{"formula": "α-cristobalite SiO2(101) with 4.9 single silanols per nm²", "case": "etch step (*O)3Si(OCH3) + HF(g) → (*O)2SiF(OCH3) + *OH (HF breaking the Si-O back bond), 1.63 nm² cell", "xc": "HSE06-D3(BJ)//r²SCAN+rVV10 with a CCSD(T) cluster correction", "remark": "not checked against measurements", "ΔE_ads prior to reaction (< 0 when bound) [eV]": -0.66, "reaction energy ΔE_r (product relative to isolated reactants) [eV]": 0.39}
{"formula": "clean (001) surface of GaAs in the c(4×4)α reconstruction", "case": "reaction Zn(CH3)2(g) → ZnCH3* + CH3* (dissociative adsorption; ZnCH3 goes to the Ga atom and CH3 to the As atom) at the two atoms of one dimer (bare Ga and bare As), dimer in the middle position of its block, in-plane cell area 1.28 nm²", "xc": "rev-vdW-DF2//r²SCAN+rVV10", "remark": "not checked against measurements", "adsorption energy of the reactant before it reacts (negative values mean binding) [eV]": -0.33, "ΔE_rxn from the separated reactants to the product [eV]": -0.88}